We ran RPBE//rev-vdW-DF2 on the elementary step MoOCl4(ads) + SiI3(ads) → MoOCl3(ads) + SiClI3(ads) on Si-terminated hexagonal MoSi2(10-11) (remark: the surface itself rearranges; an adsorbate has partly split; the path may rise further; only an estimate, as no saddle converged; further bonds break past the saddle) and found that its activation energy relative to the separately adsorbed reactants is 1.49 eV.
When an O atom (bonded to H and C, and to Hf of the surface; donating an H bond to O) of intact adsorbed iPrOH on hydroxylated monoclinic HfO2(001), with 7.6 bridging OH per nm² (coverage 0.95 per nm²) is calculated with r2SCAN on r2SCAN+rVV10 geometries, the atoms-in-molecules (AIM) charge on O in the ground state is -1.25 e, the Bader charge on O in the core-hole state, including the charge of the hole is -0.79 e and the core-hole-induced increase in the adsorbate's Bader electron count (overestimates CT) is 0.17.
When a ferroelectric Pca2_1 HfO2(001) film sandwiched between W(110) electrodes under short-circuit conditions (8 cation planes thick, bcc W strained to fit the film, abrupt single-domain model, polarization counted from cubic fluorite, with 1/2 O removed and 1/2 N added for each outermost cation at its top interface, at the bottom electrode) is calculated with r2SCAN+rVV10 (remark: this method missed its lab check; includes any change in the interface's bonding), the electron barrier change ΔΦ_n upon polarization switching (away from the electrode minus toward it) is -0.63 eV and the eff. screening length is -0.050 Å.
When the aqueous cleavage of the Ge-O bond of Ge(GeH3)3-OGeH3 (a cluster model of germanium's native oxide) by acid hydrolysis with H3O⁺ (3 further explicit waters, etchant at 1 mol/L, associative path) is calculated with PBE0-D3(BJ)/SMD//B3LYP-D4 (remark: this method missed its lab check), the G_rel of the reactant complex (RC) at 25 °C, with the infinitely separated reactants set to zero is 10.9 kJ/mol, the ΔG(INT) vs. separated reactants (adduct, 25 °C) is 26.5 kJ/mol, the Gibbs free energy of TS2 (Ge–O bond cleavage with H transfer) relative to the separated reactants at 25 °C is 23.4 kJ/mol and the relative Gibbs energy of the post-reaction complex (25 °C, separated reactants as zero) is 14.5 kJ/mol.